Crystal, Space group, Theory, Result
CaPtZnSi2, I-4m2, r2SCAN meta-GGA, imaginary dielectric function ε2 (interband only) at 0.5 eV 23; imaginary dielectric function ε2 (interband only) at 0.75 eV 25; imaginary dielectric function ε2 (interband only) at 1 eV 26; imaginary dielectric function ε2 (interband only) at 1.25 eV 21; imaginary dielectric function ε2 (interband only) at 1.5 eV 11; imaginary dielectric function ε2 (interband only) at 2 eV 9.9
Rh3Sc2Si3Zr, Amm2, r2SCAN meta-GGA, imaginary dielectric function ε2 (interband only) at 0.5 eV 26; imaginary dielectric function ε2 (interband only) at 0.75 eV 23; imaginary dielectric function ε2 (interband only) at 1 eV 25; imaginary dielectric function ε2 (interband only) at 1.25 eV 26; imaginary dielectric function ε2 (interband only) at 1.5 eV 22; imaginary dielectric function ε2 (interband only) at 2 eV 16
GaRh4Sb, Cmcm, r2SCAN meta-GGA, imaginary dielectric function ε2 (interband only) at 3 eV 13; imaginary dielectric function ε2 (interband only) at 5 eV 8.0
Mo2TaTi, Fm-3m, r2SCAN meta-GGA, imaginary dielectric function ε2 (interband only) at 0.5 eV 62; imaginary dielectric function ε2 (interband only) at 0.75 eV 37; imaginary dielectric function ε2 (interband only) at 1 eV 22; imaginary dielectric function ε2 (interband only) at 1.25 eV 28; imaginary dielectric function ε2 (interband only) at 1.5 eV 16; imaginary dielectric function ε2 (interband only) at 2 eV 15
Sc4GaSnN, Cmcm, r2SCAN meta-GGA, imaginary dielectric function ε2 (interband only) at 0.5 eV 13; imaginary dielectric function ε2 (interband only) at 0.75 eV 27; imaginary dielectric function ε2 (interband only) at 1 eV 27; imaginary dielectric function ε2 (interband only) at 1.25 eV 27; imaginary dielectric function ε2 (interband only) at 1.5 eV 29; imaginary dielectric function ε2 (interband only) at 2 eV 14
TaAl14, P42/mnm, r2SCAN meta-GGA, imaginary dielectric function ε2 (interband only) at 0.5 eV 214; imaginary dielectric function ε2 (interband only) at 0.75 eV 128; imaginary dielectric function ε2 (interband only) at 1 eV 103; imaginary dielectric function ε2 (interband only) at 1.25 eV 78; imaginary dielectric function ε2 (interband only) at 1.5 eV 58; imaginary dielectric function ε2 (interband only) at 2 eV 41
ZrTaIr2, Pmma, r2SCAN meta-GGA, imaginary dielectric function ε2 (interband only) at 0.5 eV 58; imaginary dielectric function ε2 (interband only) at 0.75 eV 40; imaginary dielectric function ε2 (interband only) at 1 eV 30; imaginary dielectric function ε2 (interband only) at 1.25 eV 27; imaginary dielectric function ε2 (interband only) at 1.5 eV 23; imaginary dielectric function ε2 (interband only) at 2 eV 25
RhPd2Bi4, C2/m, r2SCAN meta-GGA, imaginary dielectric function ε2 (interband only) at 0.5 eV 75; imaginary dielectric function ε2 (interband only) at 0.75 eV 78; imaginary dielectric function ε2 (interband only) at 1 eV 58; imaginary dielectric function ε2 (interband only) at 1.25 eV 37; imaginary dielectric function ε2 (interband only) at 1.5 eV 30; imaginary dielectric function ε2 (interband only) at 2 eV 19
As2PdSr2, C2/m, r²SCAN+rVV10, imaginary dielectric function ε2 (interband only) at 0.5 eV 12; imaginary dielectric function ε2 (interband only) at 0.75 eV 9.5; imaginary dielectric function ε2 (interband only) at 1 eV 13; imaginary dielectric function ε2 (interband only) at 1.25 eV 5.8; imaginary dielectric function ε2 (interband only) at 1.5 eV 4.2; imaginary dielectric function ε2 (interband only) at 2 eV 10
Ti2Zn, Cmcm, r2SCAN meta-GGA, imaginary dielectric function ε2 (interband only) at 0.5 eV 62; imaginary dielectric function ε2 (interband only) at 0.75 eV 53; imaginary dielectric function ε2 (interband only) at 1 eV 48; imaginary dielectric function ε2 (interband only) at 1.25 eV 36; imaginary dielectric function ε2 (interband only) at 1.5 eV 27; imaginary dielectric function ε2 (interband only) at 2 eV 24
CaPdZn3, Cmcm, r2SCAN meta-GGA, imaginary dielectric function ε2 (interband only) at 3 eV 7.9; imaginary dielectric function ε2 (interband only) at 5 eV 3.9
InRhZn, P-62m, r2SCAN meta-GGA, imaginary dielectric function ε2 (interband only) at 0.5 eV 104; imaginary dielectric function ε2 (interband only) at 0.75 eV 37; imaginary dielectric function ε2 (interband only) at 1 eV 26; imaginary dielectric function ε2 (interband only) at 1.25 eV 22; imaginary dielectric function ε2 (interband only) at 1.5 eV 22; imaginary dielectric function ε2 (interband only) at 2 eV 19
Al3PdTi2, P63/mmc, r2SCAN meta-GGA, imaginary dielectric function ε2 (interband only) at 0.5 eV 64; imaginary dielectric function ε2 (interband only) at 0.75 eV 53; imaginary dielectric function ε2 (interband only) at 1 eV 34; imaginary dielectric function ε2 (interband only) at 1.25 eV 27; imaginary dielectric function ε2 (interband only) at 1.5 eV 26; imaginary dielectric function ε2 (interband only) at 2 eV 22
BaPd2AsP, I4/mmm, r2SCAN meta-GGA, imaginary dielectric function ε2 (interband only) at 3 eV 10; imaginary dielectric function ε2 (interband only) at 5 eV 6.7
eta-AuSn4, Ccce, r2SCAN meta-GGA, imaginary dielectric function ε2 (interband only) at 0.5 eV 99; imaginary dielectric function ε2 (interband only) at 0.75 eV 78; imaginary dielectric function ε2 (interband only) at 1 eV 78; imaginary dielectric function ε2 (interband only) at 1.25 eV 59; imaginary dielectric function ε2 (interband only) at 1.5 eV 52; imaginary dielectric function ε2 (interband only) at 2 eV 37
AlAu2Mn, Fm-3m, r2SCAN meta-GGA, imaginary dielectric function ε2 (interband only) at 0.5 eV 21; imaginary dielectric function ε2 (interband only) at 0.75 eV 22; imaginary dielectric function ε2 (interband only) at 1 eV 22; imaginary dielectric function ε2 (interband only) at 1.25 eV 19; imaginary dielectric function ε2 (interband only) at 1.5 eV 8.6; imaginary dielectric function ε2 (interband only) at 2 eV 8.8